crystal  symmetry  system  theory  remark  result
wurtzite GaN  P63mc  Be on Ga's site next to Fe on Ga's site, charge 0, spin 3, about C1 symmetry  r²SCAN on HSE06 geometries  a state with opposed spins is lower; not HSE06's ground state  net spin on all the Be atoms 0.02 electrons; net spin on all the Fe atoms 4.00 electrons; net spin on all the Ga atoms 0.10 electrons; net spin on all the N atoms 1.88 electrons
4H-silicon carbide  P6_3mc  beryllium-on-carbon substitution, polytype: 4H, site: C (k), charge: +3, electron spin: 1/2, defect point group: ~C1  r²SCAN on HSE06 geometries  -  net spin on all the Be atoms 0.10 electrons; net spin on all the C atoms 0.27 electrons; net spin on all the Si atoms 0.63 electrons